With r2SCAN, we obtain for a neutral H vacancy (Vac_H) in a sheet of VSe2H (cell size N_atoms = 48) a cell spin magnetic moment of 1 Bohr magnetons and a largest on-site spin moment of 0.335 Bohr magnetons. Calculations on Nb at the vanadium position (Nb_V) in Ni3V2O8 (nickel orthovanadate) in Cmce (1/4 substitution) with PBEsol yield a cell spin magnetic moment of 12 Bohr magnetons and a largest on-site spin moment of 1.501 Bohr magnetons. Calculations on a neutral Ni antisite on the Cu site (Ni_Cu) (site 1 of 2) in Ni-Cu compound Ni3Cu4 in I4/mmm (cell size N_atoms = 35) with PBEsol (remark: doubtful) yield a cell spin magnetic moment of 4.652 Bohr magnetons. Calculations on Nb at the Bi position (Nb_Bi) in tetragonal scheelite bismuth vanadate (1/4 substitution) with PBEsol yield a cell spin magnetic moment of 2 Bohr magnetons and a largest on-site spin moment of 0.583 Bohr magnetons. Calculations on Co at the Ag position (Co_Ag) in AgNCO in P21/m (1/8 substitution) with r2SCAN yield a cell spin magnetic moment of 2 Bohr magnetons and a largest on-site spin moment of 1.815 Bohr magnetons. With r2SCAN, we obtain for a neutral I vacancy (V_I) (site 1 of 2) in strontium thallium indium iodide (Sr2TlInI6) in R3 (cell size N_atoms = 30) a cell spin magnetic moment of 1 Bohr magnetons and a largest on-site spin moment of 0.122 Bohr magnetons. With r2SCAN+D3(BJ), we obtain for Cl at the Se position (Cl_Se) (site 2 of 5) in Ga7AlTe3Se5 in P3m1 (1/15 substitution) (remark: doubtful) a cell spin magnetic moment of 0.250 Bohr magnetons and a largest on-site spin moment of 0.024 Bohr magnetons. With vdW-DF-cx, we obtain for Pd at the Sc position (Pd_Sc) in thortveitite (scandium disilicate) (1/8 substitution) a cell spin magnetic moment of 1 Bohr magnetons and a largest on-site spin moment of 0.585 Bohr magnetons. Calculations on Ga at the Ni position (Ga_Ni) in wolframite-type nickel molybdate (1/4 substitution) with mTASK (remark: not the ground state) yield a cell spin magnetic moment of 5 Bohr magnetons and a largest on-site spin moment of 1.669 Bohr magnetons. Calculations on Bi substituting for Rh in ZnRhF6 in R-3 (1 in 4) with r2SCAN yield a cell spin magnetic moment of 3.994 Bohr magnetons and a largest on-site spin moment of 0.757 Bohr magnetons. With r2SCAN, we obtain for Se at the Sb position (Se_Sb) in K4Cu2SbBi in Amm2 (1/4 substitution) (remark: doubtful) a cell spin magnetic moment of 0.496 Bohr magnetons and a largest on-site spin moment of 0.015 Bohr magnetons. With rev-vdW-DF2, we obtain for a neutral Sb vacancy (V_Sb) in InSbGeTe4 in R3m (cell size N_atoms = 28) (remark: doubtful: the moment doesn't fit the electron count, so bands are partly filled on this k-mesh) a cell spin magnetic moment of 0.545 Bohr magnetons and a largest on-site spin moment of 0.048 Bohr magnetons. Calculations on Te at the Ru position (Te_Ru) in 6H-Ba3CaRu2O9 (1/4 substitution) with Hartree-Fock (remark: not the ground state) yield a cell spin magnetic moment of 8 Bohr magnetons and a largest on-site spin moment of 2.334 Bohr magnetons. Calculations on Cu at the Ag position (Cu_Ag) in Ti-Co-Ag compound Ti8Co3Ag in P4/mmm (1/4 substitution) with r2SCAN (remark: doubtful) yield a cell spin magnetic moment of 6.52 Bohr magnetons. With LDA, we obtain for Ga at the Ge position (Ga_Ge) (site 3 of 4) in a sheet of Ge4SSe3 (1/16 substitution) (remark: doubtful) a cell spin magnetic moment of 0.403 Bohr magnetons and a largest on-site spin moment of 0.074 Bohr magnetons. Calculations on Al at the Mo position (Al_Mo) (site 4 of 4) in Mo4Se3Te5 in Pm (25% Al doping) with r2SCAN (remark: doubtful: the moment doesn't fit the electron count, so bands are partly filled on this k-mesh) yield a cell spin magnetic moment of 1.428 Bohr magnetons and a largest on-site spin moment of 1.154 Bohr magnetons. Calculations on S substituting for Se in NpOSe in P4/nmm (1 in 8) with HISS yield a cell spin magnetic moment of 24.12 Bohr magnetons and a largest on-site spin moment of 2.872 Bohr magnetons. With BLYP, we obtain for P substituting for O (5-fold site) in Ba2LaNbO6 in C2/m (1 in 24) a cell spin magnetic moment of 1 Bohr magnetons and a largest on-site spin moment of 0.560 Bohr magnetons. Calculations on a neutral O vacancy (site 3 of 4) in Mg7NiO8 in P4/mmm (32-atom cell) with vdW-DF-cx (remark: doubtful: the moment doesn't fit the electron count, so bands are partly filled on this k-mesh) yield a cell spin magnetic moment of 3.228 Bohr magnetons and a largest on-site spin moment of 1.315 Bohr magnetons. Calculations on a neutral Cr vacancy in AgCr4AlS8 in F-43m (28-atom cell) with r2SCAN+rVV10 (remark: not the ground state) yield a cell spin magnetic moment of 18 Bohr magnetons and a largest on-site spin moment of 2.871 Bohr magnetons. With r2SCAN, we obtain for neutral interstitial Cd (Cd_i) in Cd5ZnS3Te3 in Cm (cell size N_atoms = 36) (remark: doubtful) a cell spin magnetic moment of 0.250 Bohr magnetons and a largest on-site spin moment of 0.061 Bohr magnetons. Calculations on Ge substituting for B in SrCu2B2O6 in I4/mcm (1 in 8) with PBEsol (remark: not the ground state; doubtful: two programs disagree under PBEsol) yield a cell spin magnetic moment of 8.995 Bohr magnetons. Calculations on a neutral Mg vacancy (V_Mg) in MgY2GeO6 in R-3 (cell size N_atoms = 40) with LDA yield a cell spin magnetic moment of 2 Bohr magnetons and a largest on-site spin moment of 0.150 Bohr magnetons. With PBEsol, we obtain for neutral interstitial As (As_i) in CaMg2PAs in P3m1 (cell size N_atoms = 30) (remark: doubtful) a cell spin magnetic moment of 0.450 Bohr magnetons and a largest on-site spin moment of 0.083 Bohr magnetons. Calculations on Pb at the Ta position (Pb_Ta) in monoclinic lanthanum tantalate (12.5% Pb doping) with AM05 yield a cell spin magnetic moment of 1 Bohr magnetons and a largest on-site spin moment of 0.406 Bohr magnetons. With PBEsol, we obtain for Sb substituting for Zn (site 1 of 5) in MgZn5SSe5 in Cm (1 in 15) a cell spin magnetic moment of 1 Bohr magnetons and a largest on-site spin moment of 0.323 Bohr magnetons. With r2SCAN, we obtain for As substituting for Se in Ba3SeF3 in R-3 (1 in 4) a cell spin magnetic moment of 0.997 Bohr magnetons and a largest on-site spin moment of 0.014 Bohr magnetons. With optB86b-vdW, we obtain for Sn at the Se position (Sn_Se) in hexagonal zinc selenide (1/18 substitution) (remark: doubtful) a cell spin magnetic moment of 0.208 Bohr magnetons and a largest on-site spin moment of 0.052 Bohr magnetons. With PBEsol, we obtain for Pb substituting for Nb in InNbO4 in P2/c (1 in 4) a cell spin magnetic moment of 1 Bohr magnetons and a largest on-site spin moment of 0.118 Bohr magnetons. Calculations on S at the F position (S_F) (site 1 of 2) in Ba2CdSe2F2 in P-4m2 (1/8 substitution) with mBEEF yield a cell spin magnetic moment of 0.999 Bohr magnetons and a largest on-site spin moment of 0.249 Bohr magnetons. Calculations on Pt at the Ga position (Pt_Ga) (site 1 of 2) in 3R-gallium selenide (1/14 substitution) with r2SCAN+D3(BJ) yield a cell spin magnetic moment of 1 Bohr magnetons and a largest on-site spin moment of 0.335 Bohr magnetons. Calculations on vanadium at the S position (4-fold site) in MgS2O7 (magnesium pyrosulfate) in P-1 (1/8 substitution) with MGGAC yield a cell spin magnetic moment of 0.998 Bohr magnetons and a largest on-site spin moment of 0.703 Bohr magnetons.